PBEsol on HSE06 geometries predicts that a defect pair of a Cu interstitial defect and a La-for-Al substitution in corundum (Al2O3) (q = +3, S = 1, approximate C1 symmetry) has a net spin on all the Al atoms of 0.01 electrons, a net spin on all the Cu atoms of 0.87 electrons, a net spin on all the La atoms of 0.01 electrons and a net spin on all the O atoms of 1.12 electrons. HSE predicts that a defect pair of an O-for-N substitution and a Li-for-Al substitution in AlN (charge state 0, total spin 1/2, point group approx. Cs) has a net spin on all the Al atoms of 0.00 electrons, a net spin on all the Li atoms of 0.02 electrons, a net spin on all the N atoms of 0.97 electrons and a net spin on all the O atoms of 0.00 electrons.